Calculated properties

Crystal & Space group & System & Theory & Calculated band gap [eV] \\
\hline
SnMoS2Te2 & P-6m2 & - & MVS & 0.16 \\
LiTaIrGa & F-43m & - & PBEsol & 0.79 \\
ZrSn3SSe7 & P3m1 & - & HISS & 1.34 \\
BaAuAl6 & P4/mmm & - & SOGGA & 0.00 \\
BrF₃ & Cmc2₁ & - & DD-r2SCANH & 5.50 \\
W₁₀AgAu & C2/m & - & HSE06 & 0.00 \\
NaLiSc₂Te₄ & I-4 & - & PBEsol & 1.92 \\
Zr₂TaNbGe₂ & Immm & (001) biaxial strain, ε = +1.5% & HISS & 0.00 \\